First-principles data

Calculations on V$_\text{Zr}^{0}$ (7-fold site) in Si4 Zr5 (space group P6$_{3}$/mcm) (36-atom host supercell, Si-rich regime) with BEEF-vdW (remark: doubtful: it includes the strain energy of another functional's geometry) yield a formation energy of 2.4 eV.
Calculations on Cr1 Mo8 (space group I4/mmm) with r²SCAN yield a lattice constant a of 9.357 Å, a lattice constant c of 3.125 Å, a density of 9.950 g/cm³, a mean distance to the nearest neighbour of 2.679 Å and a shortest distance between two atoms of 2.669 Å.
With HSE03, we obtain for Mg1 Sc4 Y1 (space group P4/mmm) a calculated band gap of 0.0 eV.
With GGA-PBEsol, we obtain for a (100) film of CoPt2Ni4 (about 8 Å thick (on the ordered crystal's own axes), with Pd for the outermost Pt) a work function of 4.8 eV.
With r²SCAN+SOC, we obtain for C1 Ge1 Si7 Sn1 (space group Cm) (remark: doubtful: it includes the strain energy of another functional's geometry) an energy of mixing from SnSi8C and SnGe8C in the Cm structure of -9.295 meV/atom.
Calculations on a neutral H interstitial in HfNiAl5 (space group P4/mmm) (28-atom cell) with WC yield a density of states within about 0.4 eV of the Fermi level of 0.338 states/eV per atom.
With PET-MAD-S 1.6 (machine-learned potential), we obtain for Hf1 P2 Pd2 (space group P$\bar{3}$m1) (remark: without LO-TO splitting) a highest zone-center phonon frequency of 302 cm-1.
With PET-MAD-S 1.6+D3(BJ) (machine-learned potential), we obtain for BaCdPCl (space group R3m) a volume of 29 Å³/atom.